{"formula": "gas-phase reaction Zr(NMe2)2(OiPr)2 → Zr(NMe2)2(OiPr) + OiPr", "xc": "a collision-limit estimate on CCSD(T)//PBE0-D3(BJ)", "remark": "not checked against measurements", "log10 of an upper bound on the high-pressure rate constant in s⁻¹ (200 °C)": -34.6, "log10 of an upper bound on the high-pressure rate constant in s⁻¹ (300 °C)": -25.1, "log10 of an upper bound on the high-pressure rate constant in s⁻¹ (400 °C)": -18.4}
{"formula": "the gas-phase reaction Ca(OEt)2 → Ca(OEt) + OEt", "xc": "a collision-limit estimate on PBE0-D3(BJ)", "remark": "not checked against measurements", "log10 of an upper bound on the high-pressure rate constant in s⁻¹ (200 °C)": -23.0, "log10 of an upper bound on the high-pressure rate constant in s⁻¹ (300 °C)": -15.7, "log10 of an upper bound on the high-pressure rate constant in s⁻¹ (400 °C)": -10.6}
{"formula": "gas-phase reaction La(dmae)3 → La(dmae)2 + dmae", "case": "dmae: 2-dimethylaminoethoxo", "xc": "a collision-limit estimate on PBE0-D3(BJ)", "remark": "not checked against measurements; the functionals disagree widely", "log10 of an upper bound on the high-pressure rate constant in s⁻¹ (200 °C)": -32.8, "log10 of an upper bound on the high-pressure rate constant in s⁻¹ (300 °C)": -23.4, "log10 of an upper bound on the high-pressure rate constant in s⁻¹ (400 °C)": -16.8}
{"formula": "gas-phase reaction Ru(allyl)2(CO)2 → Ru(allyl)(CO)2 + allyl", "xc": "a collision-limit estimate on r²SCAN-D4//PBE0-D3(BJ)", "remark": "not checked against measurements", "log10 of an upper bound on the high-pressure rate constant in s⁻¹ (200 °C)": -3.8, "log10 of an upper bound on the high-pressure rate constant in s⁻¹ (300 °C)": 0.5, "log10 of an upper bound on the high-pressure rate constant in s⁻¹ (400 °C)": 3.4}
{"formula": "gas-phase reaction Ta(CF3)Cl4 → TaCl4 + CF3", "xc": "a collision-limit estimate on CCSD(T)//PBE0-D3(BJ)", "remark": "not checked against measurements", "log10 of an upper bound on the high-pressure rate constant in s⁻¹ (200 °C)": -3.3, "log10 of an upper bound on the high-pressure rate constant in s⁻¹ (300 °C)": 0.6, "log10 of an upper bound on the high-pressure rate constant in s⁻¹ (400 °C)": 3.3}
{"formula": "gas-phase reaction ScCp2(NiPr2) → ScCp2 + NiPr2", "xc": "a collision-limit estimate on CCSD(T)//PBE0-D3(BJ)", "remark": "not checked against measurements", "log10 of an upper bound on the high-pressure rate constant in s⁻¹ (200 °C)": -13.8, "log10 of an upper bound on the high-pressure rate constant in s⁻¹ (300 °C)": -7.7, "log10 of an upper bound on the high-pressure rate constant in s⁻¹ (400 °C)": -3.4}
{"formula": "gas-phase reaction Rh(iPr-amd)(CO)2 → Rh(iPr-amd)(CO) + CO", "case": "iPr-amd: N,N'-diisopropylacetamidinato", "xc": "a collision-limit estimate on ωB97M(2)//PBE0-D3(BJ)", "remark": "not checked against measurements", "log10 of an upper bound on the high-pressure rate constant in s⁻¹ (200 °C)": -6.6, "log10 of an upper bound on the high-pressure rate constant in s⁻¹ (300 °C)": -2.3, "log10 of an upper bound on the high-pressure rate constant in s⁻¹ (400 °C)": 0.8}
{"formula": "gas-phase reaction TaF5(C2H4) → TaF5 + C2H4", "xc": "a collision-limit estimate on CCSD(T)//PBE0-D3(BJ)", "remark": "not checked against measurements", "log10 of an upper bound on the high-pressure rate constant in s⁻¹ (200 °C)": 12.8}